| crystal | symmetry | system | method | result |
|---|---|---|---|---|
| tetragonal HfVAs | I4/mmm | (112) face | r2SCAN | work function 3.93 eV |
| cubic Ac2CdTl | Fm-3m | - | r2SCAN | formation energy -0.42 eV/atom |